{"formula": "NaMgHf3N5", "sg": "Cm, #8", "xc": "DFT-r2SCAN", "cell volume per atom [Å^3/atom]": 11.6}
{"formula": "Y2GeTe4", "sg": "Cm, #8", "xc": "r2SCAN+rVV10", "cell volume per atom [Å^3/atom]": 32.5}
{"formula": "MgBe2N2", "sg": "P-3m1, #164", "xc": "DFT-HSE06", "theoretical minimum vertical gap between the valence and conduction bands [eV]": 6.56}
{"formula": "Cr5S6", "sg": "C2/m, #12", "xc": "DFT-r2SCAN", "incompressibility [GPa]": 82}
{"formula": "Cr2SiO4", "sg": "I-42m", "xc": "r2SCAN+U", "shear modulus [GPa]": 55, "elastic modulus (E) [GPa]": 142}
{"formula": "Au2RuMoO6", "sg": "P-1, #2", "xc": "DFT-r2SCAN", "magnetic moment [μB per atom]": 0.00}
{"formula": "NiScAlS4", "sg": "Cc, #9", "xc": "r2SCAN+rVV10", "density [g/cm^3]": 3.47, "cohesive energy of the solid [eV/atom]": 4.90}
{"formula": "rock-salt CrSe", "xc": "DFT-r2SCAN", "enthalpy of formation [eV/atom]": -0.69}
{"formula": "AgInS2", "sg": "R-3m, #166", "xc": "DFT-r2SCAN", "enthalpy of formation [eV/atom]": -0.53}
{"formula": "rhombohedral double perovskite Sr2CrOsO6", "xc": "r2SCAN+U", "density [g/cm^3]": 7.16, "energy relative to competing phases [meV atom⁻¹]": -71}
{"formula": "BaYCuFeO5", "sg": "P4mm, #99", "case": "couplings: orders-hse06, transition: Néel, kelvin: 300", "xc": "HSE06 fit to orders, Monte Carlo", "remark": "classical, and 688 K with the quantum factor", "Néel temperature from HSE06 energy mapping [K]": 313, "observed": "BaYCuFeO5 (double perovskite): Néel temperature 450 K (oxygen content 5+delta)"}
{"formula": "Cu2Co5O8", "sg": "P-3m1", "xc": "r2SCAN+U", "maximum atomic magnetic moment μ_max [Bohr magnetons]": 2.10, "magnetic polarization J [T]": 0.38, "absolute value of the spin polarization at E_F [%]": 100, "min(E_non-FM) − E_FM [meV per magnetic atom]": 174.5}
{"formula": "Sn5Te4", "sg": "C2, #5", "xc": "r2SCAN+rVV10", "magnetic moment [μB per atom]": 0.00}
{"formula": "high-temperature clinoenstatite (MgSiO3)", "sg": "C2/c", "xc": "DFT-r2SCAN", "shear modulus [GPa]": 68, "elastic modulus (E) [GPa]": 172, "observed": "MgSiO3 (perovskite (GdFeO3 type), Pnma): shear modulus 184.2 GPa (Hill average); MgSiO3 (phase not stated): Young's modulus 90 GPa (ceramic)"}
{"formula": "FeRhPd6", "sg": "Fm-3m, #225", "xc": "DFT-r2SCAN", "magnetic moment [μB per atom]": 0.86}
{"formula": "SrSiH6", "sg": "C2/c, #15", "xc": "DFT-r2SCAN", "incompressibility [GPa]": 40}